Calculated properties

non-crystalline In-Ga oxide of metal composition In:Ga = 2:1, Ga atom (bonded to 4 O; 3.47 Å from the defect) at interstitial H (charge +1; as a hydroxyl; nearest metals In at 2.5 Å, In at 2.6 Å, Ga at 2.6 Å, In at 3.0 Å and In at 3.3 Å) / r2SCAN (remark: such values missed their lab check; a learned potential made the glass) / quadrupole coupling C_Q of ⁷¹Ga: 29.4 MHz / field-gradient asymmetry η: 0.31